First-principles data

SrCa3O4 (strontium calcium oxide) in Pm-3m, vacancy on the Ca sublattice, in the growth that favours it most
functional: r2SCAN with HSE06 band edges
formation energy with the Fermi level at midgap: 0.05 eV

F3NbO in Cmcm, F antisite on the O site, in the growth that favours it most
functional: r2SCAN+rVV10 with HSE06 band edges
remark: further charges may be stable; Its formation energy is below zero at every Fermi level, so either the crystal takes up this defect in bulk, or a competing phase that would limit it isn't listed
formation energy with the Fermi level at midgap: -2.17 eV

GaAlO3 (gallium aluminum oxide) in Pna21, Si-on-Ga substitution, site 4a at 0.18 0.15 0, in the growth that favours it most
functional: r2SCAN with HSE06 band edges
remark: further charges may be stable
formation energy with the Fermi level at midgap: -0.36 eV

AsGePZn in Cc, Ge antisite on the Zn site, in the growth that favours it most
functional: r2SCAN with HSE06 band edges
remark: further charges may be stable
formation energy with the Fermi level at midgap: 1.48 eV

YAgTe2 (yttrium silver telluride) in P-421m, Zr-on-Y substitution, in the growth that favours it most
functional: r2SCAN+rVV10 with HSE06 band edges
formation energy with the Fermi level at midgap: 0.95 eV

2H-Se2W in P63/mmc, Ru interstitial, in the growth that favours it most
functional: r2SCAN+rVV10 with HSE06 band edges
formation energy with the Fermi level at midgap: 3.81 eV

N2SiSr in P21/c, native Si interstitial, in the growth that favours it most
functional: r2SCAN with HSE06 band edges
remark: further charges may be stable
formation energy with the Fermi level at midgap: 5.59 eV

CdCu2GeS3Te in Cm, vacancy on the Cd sublattice, in the growth that favours it most
functional: r2SCAN with HSE06 band edges
formation energy with the Fermi level at midgap: 0.83 eV

CsTmZnSe3 (cesium thulium zinc selenide) in Cmcm, Al-on-Zn substitution, in the growth that favours it most
functional: r2SCAN+rVV10 with HSE06 band edges
remark: further charges may be stable
formation energy with the Fermi level at midgap: 0.05 eV

CdCu2GeSe3Te in Cm, N-on-Se substitution, site 2a at 0.89 0 0.75, in the growth that favours it most
functional: r2SCAN+rVV10 with HSE06 band edges
formation energy with the Fermi level at midgap: 2.47 eV

chalcopyrite AsGa2P, O-on-P substitution, in the growth that favours it most
functional: r2SCAN with HSE06 band edges
formation energy with the Fermi level at midgap: 2.33 eV

ordered inverse spinel Mg2O4Ti, vacancy on the Mg sublattice, site 4a at 0 0.25 0, in the growth that favours it most
functional: r2SCAN with HSE06 band edges
formation energy with the Fermi level at midgap: 1.95 eV

SrMg2S3 (strontium magnesium sulfide) in P-3m1, Ni-on-Mg substitution, in the growth that favours it most
functional: r2SCAN with HSE06 band edges
formation energy with the Fermi level at midgap: 0.64 eV

MgSeO4 in Pnma, interstitial H, in equilibrium with the phases into which the crystal would decompose
functional: r2SCAN with HSE06 band edges
formation energy with the Fermi level at midgap: 1.15 eV

InO in I4/mmm, S on O's site, in the growth that favours it most
functional: r2SCAN with HSE06 band edges
formation energy with the Fermi level at midgap: 1.65 eV

chalcopyrite AlCuSe2, Al antisite on the Se site, in the growth that favours it most
functional: r2SCAN with HSE06 band edges
formation energy with the Fermi level at midgap: 4.32 eV

MgZn2Se3 in Cc, Al on Zn's site, site 4a at 0.0 0.42 0.0, in the growth that favours it most
functional: r2SCAN with HSE06 band edges
formation energy with the Fermi level at midgap: -0.38 eV

SrCaMgSbAs in Cmc21, La on Ca's site, in the growth that favours it most
functional: r2SCAN+rVV10 with HSE06 band edges
formation energy with the Fermi level at midgap: 0.32 eV

ZnWO4 (zinc tungsten oxide) in P2/c, native Zn interstitial, in the growth that favours it most
functional: r2SCAN with HSE06 band edges
remark: further charges may be stable
formation energy with the Fermi level at midgap: -0.10 eV

Al5As3S3 in Pmm2, As on S's site, site 2h at 0.5 0.34 0.27, in the growth that favours it most
functional: r2SCAN with HSE06 band edges
formation energy with the Fermi level at midgap: 0.78 eV

BeGeN2 in I-42d, interstitial N, in equilibrium with the phases into which the crystal would decompose
functional: r2SCAN with HSE06 band edges
formation energy with the Fermi level at midgap: 6.40 eV

MgS2O7 in P-1, Mg vacancy, site 1a at 0 0 0, in the growth that favours it most
functional: r2SCAN with HSE06 band edges
remark: further charges may be stable
formation energy with the Fermi level at midgap: -0.32 eV

Bi2MgSe4 in R-3m, Pb on Bi's site, in the growth that favours it most
functional: r2SCAN+rVV10 with HSE06 band edges
formation energy with the Fermi level at midgap: -0.01 eV

Ag2CdGeSe2Te2 in C2, Li-on-Cd substitution, in the growth that favours it most
functional: r2SCAN+rVV10 with HSE06 band edges
formation energy with the Fermi level at midgap: 0.44 eV